DFT results

clean Ru(0001) surface, reaction Hf(OtBu)4 → C16H35HfO4* + H* (by C-H scission; Hf(OtBu)4 = tetrakis(tert-butoxo)hafnium) at a full inhibitor layer of acetic acid (bound by AcOH → C2H3O2* + ½ H2; 7.6 per nm²), 1.57 nm² periodic slab, gas held at 10 Pa by transition-state theory on r2SCAN+rVV10 (remark: not checked against measurements; from a constrained structure, not a true saddle; the inhibitors move aside, over an unknown barrier; with estimated vibrations) -> Arrhenius activation energy of the reaction from the adsorbed state (250 °C) 4.33 eV, log10 of the prefactor of the reaction from the adsorbed state in s⁻¹ (250 °C) 11.4, log10 of the rate constant of the reaction from the adsorbed state in s⁻¹ (250 °C) -30.4, log10 of the reaction probability per collision (250 °C) -45.1
bare Pt(111), reaction EtOH → C2H5O* + H* (by C-H scission; EtOH = ethanol), 1.07 nm² cell, gas at 10 Pa by transition-state theory on rev-vdW-DF2//r2SCAN+rVV10 (remark: this method missed its lab check on sticking probabilities; its electronic state is in doubt) -> Arrhenius activation energy of the reaction from the adsorbed state (250 °C) 0.46 eV, log10 of the rate constant of the reaction from the adsorbed state in s⁻¹ (250 °C) 8.8, log10 of the reverse rate constant in s⁻¹ (250 °C) 4.9, log10 of the reaction probability per collision (250 °C) -2.3
a-Si$_{3}$N$_{4}$ with an areal density of 4.3 per nm² for NH$_{2}$ and 4.3 per nm² for NH, reaction N-H* + Hf(NMe2)4 → N-Hf(NMe2)3* + HNMe2 (Hf(NMe2)4 = tetrakis(dimethylamido)hafnium) at a full inhibitor layer of butylamine (bound by BuNH2 → C4H11N*; 1.7 per nm²), less one molecule per cell,, 1.16 nm² periodic slab, gas held at 10 Pa by transition-state theory on rev-vdW-DF2//r2SCAN+rVV10 (remark: not checked against measurements; its edge-sharing tetrahedra may be unusually reactive; one patch of a glass that a learned potential made; the slab has a lower form; with estimated vibrations) -> Arrhenius activation energy of the reaction from the adsorbed state (250 °C) 0.34 eV, log10 of the rate constant of the reaction from the adsorbed state in s⁻¹ (250 °C) 9.8, log10 of the reaction probability per collision (250 °C) -3.1
hydroxylated monoclinic ZrO$_{2}$($\bar{1}$11) facet bearing 4.5 bridging OH groups per square nanometer, reaction O-H* + Hf(OtBu)4 → O-Hf(OtBu)3* + tBuOH (Hf(OtBu)4 = tetrakis(tert-butoxo)hafnium), 1.33 nm² periodic slab, gas held at 10 Pa by transition-state theory on optB88-vdW//r2SCAN+rVV10 (remark: r2SCAN+rVV10 missed its lab check on sticking probabilities; includes a rearrangement of the surface) -> Arrhenius activation energy of the reaction from the adsorbed state (250 °C) 0.35 eV, log10 of the rate constant of the reaction from the adsorbed state in s⁻¹ (250 °C) 10.2
α-cristobalite SiO$_{2}$(101) (Si-H coverage 4.9 nm⁻²), reaction Si-H* + HfCl4 → Si-Cl* + HfHCl3, 1.63 nm² periodic slab, gas held at 10 Pa by transition-state theory on r2SCAN+rVV10 (remark: this method missed its lab check on sticking probabilities) -> Arrhenius activation energy of the reaction from the adsorbed state (250 °C) 1.01 eV, log10 of the prefactor of the reaction from the adsorbed state in s⁻¹ (250 °C) 11.7, log10 of the rate constant of the reaction from the adsorbed state in s⁻¹ (250 °C) 2.0, log10 of the reverse rate constant in s⁻¹ (250 °C) 10.8, log10 of the reaction probability per collision (250 °C) -11.6
clean W(110) surface, reaction HfI4 → HfI3* + I* at a full inhibitor layer of pyridine (bound by pyridine → C5H4N* + ½ H2; 4.7 per nm²), less one molecule per cell,, 1.48 nm² periodic slab, gas held at 10 Pa by transition-state theory on rev-vdW-DF2//r2SCAN+rVV10 (remark: not checked against measurements; from a constrained structure, not a true saddle; the inhibitors move aside, over an unknown barrier; the rate leaves out the wait in a deeper state, so may be far too fast; the top may be a constrained point on the way into the layer; with estimated vibrations) -> Arrhenius activation energy of the reaction from the adsorbed state (250 °C) 0.21 eV, log10 of the rate constant of the reaction from the adsorbed state in s⁻¹ (250 °C) 10.2, log10 of the reverse rate constant in s⁻¹ (250 °C) -4.0, log10 of the reaction probability per collision (250 °C) -0.3
Si(100)-(2×1) with H-Si-Si-H surface dimers (one H per dimer atom), reaction Si-H* + HfCl4 → Si-Cl* + HfHCl3, 1.18 nm² periodic slab, gas held at 10 Pa by transition-state theory on r2SCAN+rVV10 (remark: this method missed its lab check on sticking probabilities) -> Arrhenius activation energy of the reaction from the adsorbed state (250 °C) 1.15 eV, log10 of the prefactor of the reaction from the adsorbed state in s⁻¹ (250 °C) 12.0, log10 of the rate constant of the reaction from the adsorbed state in s⁻¹ (250 °C) 0.9, log10 of the reverse rate constant in s⁻¹ (250 °C) 10.4, log10 of the reaction probability per collision (250 °C) -12.0
clean Cu(111) surface, reaction RuO4 → RuO3* + O* at a full inhibitor layer of iodoethane (bound by EtI → C2H5* + I*; 2.7 per nm²), less one molecule per cell,, 1.48 nm² periodic slab, gas held at 10 Pa by transition-state theory on optB88-vdW//r2SCAN+rVV10 (remark: not checked against measurements; with estimated vibrations) -> Arrhenius activation energy of the reaction from the adsorbed state (250 °C) 0.79 eV, log10 of the rate constant of the reaction from the adsorbed state in s⁻¹ (250 °C) 5.6, log10 of the reverse rate constant in s⁻¹ (250 °C) 10.2, log10 of the forward rate per site in s⁻¹, ignoring the reverse reaction (250 °C) 4.2
amorphous Al2O3 with 7.2 OH per nm², reaction O-H* + SiH3Cl → O-SiH3* + HCl, 1.11 nm² cell, gas at 10 Pa by transition-state theory on ωB97M-V//r2SCAN+rVV10 (remark: r2SCAN+rVV10 missed its lab check on sticking probabilities; a higher saddle may lie on the way; includes a surface proton's move; one patch of a glass that a learned potential made; other bonds change too; the saddle may be that of another motion; the slab has a lower form) -> Arrhenius activation energy of the reaction from the adsorbed state (250 °C) 0.64 eV, log10 of the rate constant of the reaction from the adsorbed state in s⁻¹ (250 °C) 6.4
Cu$_{2}$O(100) with 5.6×10¹⁴ cm⁻² bridging OH (copper native oxide model), reaction O-H* + RuO4 → O-RuO3(OH)*, 1.43 nm² periodic slab, gas held at 10 Pa by transition-state theory on rev-vdW-DF2//r2SCAN+rVV10 (remark: this method missed its lab check on sticking probabilities; a lower path may exist; a structure isn't fully relaxed; an electron probably moves on adsorption; its electronic state is in doubt; the path was followed in a higher electronic state) -> Arrhenius activation energy of the reaction from the adsorbed state (250 °C) 0.92 eV, log10 of the rate constant of the reaction from the adsorbed state in s⁻¹ (250 °C) 3.6, log10 of the forward rate per site in s⁻¹, ignoring the reverse reaction (250 °C) 3.5
bare cubic TaN(100), distorted, reaction H2 → H* + H* (on the surface's metal atoms), 1.54 nm² periodic slab, gas held at 10 Pa by transition-state theory on rev-vdW-DF2//r2SCAN+rVV10 (remark: r2SCAN+rVV10 missed its lab check on barriers; a structure isn't fully relaxed; its electronic state is in doubt; the ideal slab's distortion is peculiar to this cell) -> Arrhenius activation energy of the reaction from the adsorbed state (250 °C) 0.29 eV, log10 of the rate constant of the reaction from the adsorbed state in s⁻¹ (250 °C) 9.5, log10 of the reverse rate constant in s⁻¹ (250 °C) 2.8, log10 of the reaction probability per collision (250 °C) -5.2
clean Mo(110) surface, reaction RuCpEt(CO)2 → C9H9O2Ru* + H* (by C-H scission; RuCpEt(CO)2 = dicarbonyl(cyclopentadienyl)(ethyl)ruthenium), 1.12 nm² periodic slab, gas held at 10 Pa by transition-state theory on r2SCAN+rVV10 (remark: this method missed its lab check on sticking probabilities; with estimated vibrations) -> Arrhenius activation energy of the reaction from the adsorbed state (250 °C) 0.03 eV, log10 of the prefactor of the reaction from the adsorbed state in s⁻¹ (250 °C) 13.1, log10 of the rate constant of the reaction from the adsorbed state in s⁻¹ (250 °C) 12.8, log10 of the reverse rate constant in s⁻¹ (250 °C) 4.8, log10 of the reaction probability per collision (250 °C) 0.0